Simulation summary

Calculations on Sr4HfV3O12 [Im-3m] with r2SCAN+U yield a volume per atom of 12.0 A^3/atom.